Calculated properties

Within HSE, the H-vacancy pair (H_{i}–V_{O}) in zircon-type hafnium(IV) silicate (charge 0, spin 1/2, about Cs symmetry, nucleus: Hf with 7 O at 2.12 to 2.25 Å, with the most spin) (remark: hardly checked against measurements for such a metal; this charge is never the stable one; the orbital term is left out, and may be large; the isotropic part lacks core polarization) is found to have a smallest-magnitude principal value of the ¹⁷⁷Hf hyperfine tensor of 48.9 MHz, a hafnium-177 hyperfine interaction tensor eigenvalue with the middle absolute value of 63.5 MHz and a ¹⁷⁷Hf principal hyperfine coupling constant (largest in magnitude) of 85.7 MHz.